Computed values

At the LDA level, the (001) face of monoclinic MnAsSe (P21/c) (slab thickness = 8.0 Å) shows a work function of 5.1 eV.
According to r2SCAN+D3(BJ)-ATM, the (100) face of tetragonal yttrium iridium platinum silicide YIrPtSi2 (P4/nmm) (slab thickness = 4.1 Å) has a work function of 4.4 eV.
According to TM, a sheet of TaMoS2Te2 (remark: doubtful) has a work function of 4.9 eV.
According to PBEsol, the (001) face of orthorhombic Mg-Au-Zn compound MgAu6Zn5 (Immm) (slab thickness = 6.6 Å) has a work function of 4.7 eV.
At the PBEsol level, the (100) face of tetragonal yttrium ruthenium silicide YRuSi (P4/nmm) (slab thickness = 18.7 Å) shows a work function of 3.8 eV.
According to HSE06, the (110) face of cubic Sc-Hf-Ir-Pd compound ScHfIrPd (F-43m) (slab thickness = 9.2 Å) has a work function of 3.9 eV.
According to r2SCAN, the (100) face of tetragonal cerium iron phosphide CeFe2P2 (I4/mmm) (slab thickness = 5.7 Å) has a work function of 4.0 eV.
According to r2SCAN, the (001) surface of Ti2V3C4 (C2/m) (19.0 Å film) has a work function of 3.1 eV.
At the PBEsol level, the (11-20) face of rhombohedral VZrCN (R-3m) (slab thickness = 4.6 Å) shows a work function of 3.6 eV.
According to PBEsol, the (11-20) face of trigonal hafnium sulfide Hf2S (P-3m1) (slab thickness = 6.8 Å) has a work function of 3.5 eV.
At the LDA level, the (10-10) face of hexagonal magnesium nickel indium germanide Mg3NiIn3Ge2 (P-62m) (slab thickness = 12.5 Å) shows a work function of 4.1 eV.
At the HSE06 level, the (10-11) surface of Nb6Cr7 (R-3m) (12.5 Å film) shows a work function of 3.8 eV.
At the optPBE-vdW level, the (10-10) face of hexagonal La-Rh-Al-Sn compound La3RhAl3Sn2 (P-62m) (slab thickness = 19.3 Å) shows a work function of 3.2 eV.
At the PBEsol level, the (101) surface of Mo2Ni (I4/mcm) (3.7 Å film) shows a work function of 4.6 eV.
According to mBEEF, the (001) surface of ZrNbSb (I4/mmm) (7.4 Å film) has a work function of 3.3 eV.
At the r2SCAN level, a neutral vacancy on the Bi sublattice in a sheet of Bi2S2Se (35 atoms/cell) (remark: doubtful) shows a work function of 6.6 eV.
At the PBEsol level, a (110) slab of Hf-Rh-Cu compound Hf3RhCu2 (~9 Å thick ({110} of the parent cubic lattice), outermost Cu replaced by Ni) shows a work function of 4.0 eV.
According to r2SCAN, a (100) film of Mg2LaZn2 (about 9 Å thick (on the ordered crystal's own axes), with Ce for the outermost La) (remark: doubtful: the cell isn't fully relaxed) has a work function of 3.4 eV.
At the r2SCAN+D3(BJ) level, the (10-11) face of trigonal titanium nitride Ti2N (P-31m) (slab thickness = 12.9 Å) shows a work function of 3.0 eV.
According to HSE06, the (100) face of tetragonal calcium platinum aluminum germanide CaPt2AlGe (P4/nmm) (slab thickness = 8.2 Å) has a work function of 3.9 eV.
According to r2SCAN+rVV10, the (001) face of monoclinic titanium vanadium silicide TiVSi4 (C2/m) (slab thickness = 21.2 Å) has a work function of 4.4 eV.
At the r2SCAN level, the (110) face of monoclinic Sr-Cu-Al compound Sr4Cu2Al3 (C2/m) (slab thickness = 11.7 Å) shows a work function of 2.4 eV.
At the MS-PBEl level, the (11-20) face of rhombohedral barium arsenide Ba3As (R-3m) (slab thickness = 6.9 Å) shows a work function of 2.2 eV.
At the r2SCAN+SOC level, the (10-10) surface of Y4AuCu2Zn (R-3m) (7.1 Å film) shows a work function of 3.1 eV.
According to PBEsol, a sheet of Sn2Te3 (R-3m) (2 layers) has a work function of 4.8 eV.
At the r2SCAN level, a neutral Sb vacancy (site 3 of 3) in a sheet of Sb6STe8 (30-atom cell) (remark: doubtful) shows a work function of 5.4 eV.
At the PBEsol level, the (0001) face of trigonal ytterbium aluminum germanide YbAl2Ge2 (P-3m1) (slab thickness = 13.5 Å) shows a work function of 4.2 eV.
At the HISS level, a (100) slab of Mg-Ru-Sn compound Mg2Ru2Sn (thickness t ≈ 10 Å (ordered-cell indices), Zn substitution at the outermost Mg sites) (remark: doubtful: the cells may be in different spin or electronic states, so their differences needn't come from the stated change) shows a work function of 4.2 eV.
According to HISS, a (110) film of Ti4MnIr (about 8 Å thick, with Co for the outermost Ir) has a work function of 4.2 eV.
According to PBEsol, the (100) surface of V5Pd7 (C2/m) (12.2 Å film) has a work function of 4.5 eV.
At the BEEF-vdW level, the (110) face of cubic V-Mn-Fe-Ga compound VMnFeGa (F-43m) (slab thickness = 4.0 Å) (remark: doubtful) shows a work function of 4.5 eV.
At the PBEsol level, the (110) face of monoclinic Ti-Nb-Ru compound Ti3Nb2Ru5 (P2/m) (slab thickness = 5.6 Å) shows a work function of 3.9 eV.